cesium hexafluoroosmate(V) [R3̄m] (+1% strain along the [11̄00] axis, no transverse cell relaxation) was studied in HSE06 (remark: doubtful), where its electron effective mass equals 6.23 m₀.